CCHCHC(C)C adsorbed on Ru(10-15) by rev-vdW-DF2 => shortest C–Ru bond length between adsorbate and surface 1.95 Å, longest C-C bond length in the adsorbate 1.49 Å, intra-adsorbate C–H bond length 1.10 Å